KMnCl3(101) slab [P4/mbm], 8.1 Å thin film; r2SCAN (remark: not the ground state); surface energy σ: 0.22 J/m^2
GeO2(001) slab [Pnma], 12.2 Å thin film; PBEsol; surface energy σ: 1.60 J/m^2
Ti5Se4 [I4/m], (001) surface, 6.9 Å film; BEEF-vdW (remark: doubtful: it includes the strain energy of another functional's geometry); surface energy σ: 1.29 J/m^2
La2Pd2SiAs(11-20) slab [P-6m2], 6.4 Å thin film; HSE06 (remark: doubtful: it includes the strain energy of another functional's geometry); surface energy σ: 1.28 J/m^2